hydroxylated monoclinic ZrO2(-111), with 4.5 bridging OH per nm², surface Zr atom (bonded to 6 O; 1.4 Å below the adsorbate-free surface's top heavy atom) beside intact adsorbed NH3, coverage 0.75 per nm² | r²SCAN ΔSCF on r²SCAN+rVV10 geometries (remark: its lab check passed, but had no case like this; its calibration, in a metal, may not carry over; a bond of the surface opens; less sure for a transition metal in a compound) | binding energy Eb of the zirconium 3d5/2 level with respect to the vacuum level of the surface without adsorbates (calibrated to one measured line): 186.46 eV